DFT results

Q: What does HSE06+D3 give for CuMgAuSiTe4 (I-4, #82)?
A: The E_form is -0.27 eV/atom.

Q: What does r2SCAN meta-GGA give for Mg(SH)I (P6_3mc, #186)?
A: The net magnetic moment μ is 0.00 μ_B/atom.

Task: estimate the r2SCAN, for the best-conducting or the mean polarisation result for Ta3Si2 (P4/mbm, #127) (remark: above a zero of ε1 at 1.37 eV that is too damped to count).
Answer: lowest plasmon energy for the most conductive or the average polarisation 21.29 eV

Q: What does Meep, on r2SCAN with the gap of HSE06 give for 6H-SrMnO3 (P6_3/mmc, #194)?
A: The WGP ER (λ = 248 nm) is 32.0 dB and the transmission of the wire grid at 248 nm is 44 %.

Task: estimate the r2SCAN meta-GGA result for the (110) surface of Pt3Si (C2/m).
Answer: γ_surf 1.50 J m-2

Task: estimate the r2SCAN meta-GGA result for the MnFe14Ga (001) surface (Cmmm, #65).
Answer: γ_surf 2.11 J m-2

Task: estimate the r2SCAN meta-GGA result for Na8Sn3 (R-3m, #166).
Answer: bulk modulus B_0 19 GPa

Task: estimate the r2SCAN+U with independent particles and G0W0's gap result for double perovskite NiMnSc2O6 (gap: G0W0, wavelength: 413, thickness: 200).
Answer: polarization anisotropy of the absorption onset 0.04 eV, absorption coefficient at 413 nm 2.90 per μm, theoretical maximum solar cell efficiency for a film 200 nm thick 4.3 %, IPA optical dielectric constant 5.72 and Abbe number V_d 9.0

Task: estimate the r2SCAN meta-GGA result for Fe5B3 (I4/mcm, #140).
Answer: E_form -0.24 eV/atom

Task: estimate the an optimally tuned hybrid (PBE-based) result for LiTaO2 (P6_3/mmc, #194).
Answer: tuned short-range exact-exchange admixture 17.6 % and Wannier function spread (tuning orbital) 4.94 Å²

Q: What does DFT (PBEsol) give for La8Ge5Te (I-4, #82)?
A: The cell volume per atom is 28.4 A^3/atom.

Q: What does HSE06 hybrid DFT give for kuksite (Pb3Zn3(TeO6)(PO4)2)?
A: The net magnetic moment μ is 0.00 μ_B/atom.

Task: estimate the a thermal average over PBEsol's bands (fitted to HSE06's, with spin-orbit coupling) result for In3AlO6 (R3) (carriers: holes).
Answer: valence-band conductivity effective mass based on HSE06 bands 2.623 m_0

Task: estimate the Meep, on r2SCAN+rVV10 result for PrBi (Fm-3m).
Answer: WGP ER (λ = 365 nm) 30.6 dB and transmission of the wire grid at 365 nm 65 %

Q: What does perturbation theory (r2SCAN) give for dolomite-type MgSn(BO3)2?
A: The ε_∞ (AMSET input) is 3.2.

Task: estimate the HSE06 hybrid DFT result for Sb2Cl7F3 (C2, #5).
Answer: computed minimum direct energy gap 3.15 eV